HISS predicts that a Si dangling bond (backed by three O) with added O near the interface of SiO2 on Si0.75Ge0.25(110) strained to Si (depth in a-SiO₂ = 4.3 Å, relative to interface 2) (remark: one site in one model; shallow levels aren't counted; a lower structure may be missing) has a stable charge state across the Si₀.₇₅Ge₀.₂₅ band gap of -1 e.